With r2SCAN+rVV10 with HSE06 band edges, we obtain for tetragonal germanium dioxide (101) on top of digallium pentatelluride (121) a valence band offset of GeO2 with respect to Ga2Te5 of -2.29 eV and a conduction band offset of GeO2 with respect to Ga2Te5 of -0.04 eV.